| Compound | Space group | Case | Theory | Substitution energy [eV] |
|---|---|---|---|---|
| TaWMoP3 | P3m1 | Zr-on-Ta substitution (Zr_Ta), 1 in 4 | PET-OMAD-S (machine-learned potential) | -0.64 |